## gas-phase ion-pair formation e⁻ + TiH(iPr)3 → TiH(iPr)2⁺ + iPr⁻ + e⁻
B2GP-PLYP-D3(BJ)//ωB97X-D3(BJ) results
remark: not checked against measurements
thermochemical threshold energy at 0 K: 8.27 eV

## Al(C2H5)2(acac) adsorbed on Al/Cu-terminated θ-CuAl2(101), acac: acetylacetonate
detailed balance with unit sticking on optB88-vdW//rev-vdW-DF2 results
remark: the same calculation in rev-vdW-DF2 missed its lab check on binding energies
log10 of the desorption rate constant in s⁻¹ (200 °C): 5.9
log10 of the desorption rate constant in s⁻¹ (300 °C): 8.4
log10 of the desorption rate constant in s⁻¹ (400 °C): 10.1

## Ir(EtCp)(chd) adsorbed on Ir(111) precovered with 5.6 NH per nm², 1.61 nm² cell, chd: 1,3-cyclohexadiene
rev-vdW-DF2 results
remark: the layer rearranges into a lower form than its reference; the search may have missed a lower arrangement of the layer
net Bader charge on the adsorbate: -0.05 e
work function change on adsorption: 0.05 eV

## P42/nmc tetragonal ZrO₂ containing 3.12% magnesium and 6.25% niobium on the metal sites, zero pressure, one Zr₂₉Nb₂MgO₆₄ SQS
LDA results
remark: the same calculation in r2SCAN+rVV10 missed its lab check
energy relative to the polar Pca21 phase: 7.1 meV per formula unit

## amorphous InGaZnO₄ surface model (OH coverage = 6.9 nm⁻²), band of the symmetric C-H stretch of CH3 bonded to Sn (3 modes per cell) at the reacting site before the step O-SnMe3* + H2O → O-SnMe2(OH)* + CH4 (earlier: SnMe4 binds at O-H and loses Me as CH4), 1.2 nm² per periodic cell
PBEsol results
remark: one small patch, and a learned potential made the glass
mean length of the stretching bonds: 1.102 Å

## rock-salt MgO, Ti atom occupying a Mg lattice site neighboring a Na atom occupying a Mg lattice site (Ti_Mg–Na_Mg), most stable geometry for each charge state
HSE06 results
remark: not checked against measurements
change in formation energy at a hydrostatic volume change of -1.5% (charge +1, Fermi level at the valence band top): 86 meV
change in formation energy at a hydrostatic volume change of +1.5% (charge +1, Fermi level at the valence band top): -84 meV
change in formation energy at -2% biaxial strain in the (001) plane in the most favourable orientation (charge +1, Fermi level at the valence band top): 187 meV
change in formation energy at +2% biaxial strain in the (001) plane in the most favourable orientation (charge +1, Fermi level at the valence band top): -137 meV
change in formation energy at -1% strain under uniaxial stress along [110] in the most favourable orientation (charge +1, Fermi level at the valence band top): 53 meV
change in formation energy at +1% strain under uniaxial stress along [110] in the most favourable orientation (charge +1, Fermi level at the valence band top): 0 meV

## hydrolysis of the Si–O bond in the SiGe cluster model SiH₂(GeH₃)-OH by H2O in aqueous solution, associative mechanism, in pure water, 3 extra water molecules treated explicitly
DLPNO-CCSD(T)/CBS//B3LYP-D4 plus ωB97M-V/SMD solvation results
remark: this method missed its lab check
Gibbs energy of the reactant complex relative to the separated reactants (25 °C): 17.6 kJ/mol
Gibbs energy of the intermediate relative to the separated reactants (adduct, 25 °C): 100.4 kJ/mol
Gibbs energy of the product complex relative to the separated reactants (25 °C): 16.5 kJ/mol

## SiMe3(OMe) adsorbed on bare monoclinic ZrO2(-111), molecular adsorption, coverage 0.75 nm⁻²
RPA@PBEsol//r²SCAN+rVV10 results
remark: not checked against measurements; at best metastable, as a reacted form is lower in r2SCAN+rVV10
adsorption energy (negative if bound): -1.09 eV